Calculated properties

With B3LYP-D4/C-PCM with 12 explicit outer waters, we obtain for [WO2(C6H5O3)(OH)(H2O)] in water (octahedral, singlet, ligand bound by 1 carbonyl O and 1 phenolic O; ligand, in any protonation state: maltolate) a mean bond length from W to the ligand's phenolic O of 2.029 Å, a mean bond length from W to the ligand's carbonyl O of 2.221 Å, a mean W=O distance of 1.742 Å, an average W–OH bond length of 1.925 Å, an average tungsten–water bond length of 2.307 Å and a total number of HBs donated to the outer solvating waters of 3.
With r²SCAN+rVV10, we obtain for wurtzite GaN doped with Mg on 12.5% of cation sites and charge-compensated by vacancies on 4.17% of the N sites (0 GPa, Ga42Mg6N46 quasirandom supercell, single configuration, one polar domain) a frozen-ion piezoelectric constant e33 of -0.69 C m⁻², an e33 − e33^(0), with e33^(0) the clamped-ion term of 1.74 C m⁻² and a clamped-ion elastic constant C33 of 409 GPa.
With r²SCAN+rVV10 on rescaled rev-vdW-DF2 geometries, we obtain for Mo in place of one Si atom in the top plane of the Si-terminated MnP-type RhSi(011) surface (axes chosen so that b < a < c) (remark: the same calculation in rev-vdW-DF2 missed its lab check on pure metals; magnetic, but relaxed without spin) a Mo_Si defect formation energy with chemical potentials from solid Mo and solid Si of 3.50 eV.
With r²SCAN, we obtain for the Σ67 (337)[1-10] symmetric tilt grain boundary in diamond-cubic Ge (remark: not checked against measurements; a lower structure may exist; may depend on the cell's size) a grain boundary energy of 0.560 J/m^2 and an excess volume per unit area of 0.42 Å.
With GGA-PBEsol, we obtain for the band of the antisymmetric C-H stretch of CH3 bonded to Si (6 modes per cell) at the reacting site after the step O-H* + SiMe3Cl → O-SiMe3* + HCl on hydroxylated α-Al2O3(0001) surface with 15.3 bridging OH groups per nm² (computational cell 1.4 nm² in area) (remark: not checked against measurements; the product may have lower forms; rough, from few k-points) an IR intensity per cell summed over both in-plane directions of 50 km/mol.
With ωB97M-V/C-PCM//B3LYP-D4, we obtain for OH⁻-induced splitting of Si(CH3)(NH2)2-NHSiH3 (SiCN model cluster) at its Si–N bond under aqueous conditions (associative pathway, 3 additional explicit waters, etchant concentration 1 mol/L) (remark: this method missed its lab check) a ΔG_RC relative to isolated reactants (T = 25 °C) of 34.9 kJ mol⁻¹, an activation free energy from the separated reactants to the first transition state (Si–O bond formation) at 25 °C of 66.3 kJ mol⁻¹, a ΔG(separated reactants → intermediate adduct) at 25 °C of 57.4 kJ mol⁻¹, a free-energy change from the separated reactants to the second transition state (Si–N bond scission accompanied by hydrogen transfer) at 25 °C of 86.6 kJ mol⁻¹ and a relative free energy of the product complex (PC) at 25 °C, with the sum of the isolated reactants set to zero of -14.7 kJ mol⁻¹.
With GGA-PBEsol, we obtain for a single Au adatom on graphene (remark: the same calculation in r2SCAN+rVV10 missed its lab check on barriers) an adatom migration barrier for hopping in the most favorable direction of 0.037 eV.
Calculations on the gas-phase dissociative ionization e⁻ + CH3Cl → CH2Cl⁺ + H + 2 e⁻ with PBE0-D3(BJ)//ωB97X-D3(BJ) yield an E_th (thermochemical, 0 K) of 12.90 eV.